Si(110) with hydrogen termination, reaction GaCH3(g) + H* → GaH(CH3)* (insertion in a surface bond) at a surface Si atom, 1.25 nm² cell by HSE06-D3(BJ)//r2SCAN+rVV10 (remark: not checked against measurements) → activation barrier (from the adsorbed state) 0.62 eV, transition-state energy (relative to the separated reactants) 0.14 eV, reverse barrier 1.51 eV, overall barrier (largest rise from any state to a later one) 0.62 eV
amorphous SiO2 with 4.1 OH per nm², etch step (*O)2Si(OH)2 + H2O(g) → (*O)Si(OH)3 + *OH (H2O breaking the Si-O back bond; once the site has reacted with 1 H2O), at the Si that starts bonded to O at 1.62, O at 1.63, O at 1.63 and O at 1.64 Å, whose 1.63 Å bond breaks, 1.45 nm² cell by rev-vdW-DF2//r2SCAN+rVV10 (remark: r2SCAN+rVV10 missed its lab check on barriers; a higher saddle may lie on the way; one patch of a glass that a learned potential made; one site of one small amorphous model; the surface is metastable, as it has a lower form) → activation barrier (from the adsorbed state) 1.70 eV, transition-state energy (relative to the separated reactants) 0.96 eV, reverse barrier 1.36 eV